Compound & Space group & Case & Theory & Result \\
\hline
Ta3AlC2 MAX phase & - & uniaxial strain ε = +1.5% along [1-100] & WC & near-Fermi-level density of states (DOS, window half-width ≈ 0.4 eV) 0.214 states/eV per atom \\
Mg5Y & P2/m & - & DFT (PBEsol) & near-Fermi-level density of states (DOS, window half-width ≈ 0.4 eV) 0.622 states/eV per atom \\
ZrNbPd2Ga2 & Pm & - & rev-vdW-DF2 & near-Fermi-level density of states (DOS, window half-width ≈ 0.4 eV) 0.574 states/eV per atom \\
orthorhombic hafnium tantalum niobium germanide (Hf2TaNbGe2) & Immm & - & HSE06 hybrid DFT & near-Fermi-level density of states (DOS, window half-width ≈ 0.4 eV) 0.356 states/eV per atom \\
triclinic Hf1 Nb1 S4 Se4 Sn2 & P-1 & - & rev-vdW-DF2 & near-Fermi-level density of states (DOS, window half-width ≈ 0.4 eV) 0.280 states/eV per atom \\
YTiGe & P4/nmm & - & HSE06 hybrid DFT & near-Fermi-level density of states (DOS, window half-width ≈ 0.4 eV) 0.689 states/eV per atom \\
tetragonal zinc hafnium bismuth antimonide (Zn4Hf4Bi3Sb) & I4mm & - & r2SCAN meta-GGA & near-Fermi-level density of states (DOS, window half-width ≈ 0.4 eV) 0.393 states/eV per atom; highest zone-center phonon frequency of the computed cell 178.5 cm⁻¹; ZnHfBi–ZnHfSb mixing energy (P4/nmm endmembers as reference) 4.580 meV atom⁻¹ \\
orthorhombic Hf3Ir6Zn2Ga intermetallic & Immm & - & vdW-DF-cx & near-Fermi-level density of states (DOS, window half-width ≈ 0.4 eV) 0.285 states/eV per atom \\
orthorhombic CsAg2Bi intermetallic & Pmmn & fixed CsNa2Bi cell & HLE17 & near-Fermi-level density of states (DOS, window half-width ≈ 0.4 eV) 0.148 states/eV per atom \\
rhombohedral Ni5AuSn6 intermetallic & R-3 & under 12 GPa & HSE06 hybrid DFT & near-Fermi-level density of states (DOS, window half-width ≈ 0.4 eV) 0.329 states/eV per atom \\
trigonal calcium zinc telluride (CaZn5Te6) & P-31m & - & AM05 & near-Fermi-level density of states (DOS, window half-width ≈ 0.4 eV) 0.339 states/eV per atom; highest zone-center phonon frequency of the computed cell 225.0 cm⁻¹ \\
trigonal S1 Se1 V1 & P3m1 & - & rVV10 & near-Fermi-level density of states (DOS, window half-width ≈ 0.4 eV) 0.438 states/eV per atom; spin polarization near E_F -27.61 %; maximum site-projected spin moment 0.900 Bohr magnetons \\